Calculated properties

At the the Wannier-Mott model (on r2SCAN's masses and permittivity) level, Mg3Si2Te6 [No. 163] (remark: by the Wannier-Mott model) shows a theoretical exciton binding energy Eb accounted for in the optical band gap of 0.04 eV. According to the Wannier-Mott model (on r2SCAN's masses and permittivity), KB5C [No. 62] (remark: by the Wannier-Mott model) has a theoretical exciton binding energy Eb accounted for in the optical band gap of 0.07 eV. According to the Wannier-Mott model (on r2SCAN's masses and permittivity), monoclinic NaSbS2 (remark: by the Wannier-Mott model) has a theoretical exciton binding energy Eb accounted for in the optical band gap of 0.05 eV. According to the Wannier-Mott model (on r2SCAN's masses and permittivity), Cd2ZnTeO6 [P21/c] (remark: by the Wannier-Mott model) has a theoretical exciton binding energy Eb accounted for in the optical band gap of 0.14 eV. At the the Wannier-Mott model (on r2SCAN's masses and permittivity) level, Ga2Mg2O5 [No. 12] (remark: by the Wannier-Mott model) shows a theoretical exciton binding energy Eb accounted for in the optical band gap of 0.30 eV. According to the Wannier-Mott model (on r2SCAN's masses and permittivity), orthorhombic SrSnO3 [Pnma] (remark: by the Wannier-Mott model) has a theoretical exciton binding energy Eb accounted for in the optical band gap of 0.27 eV.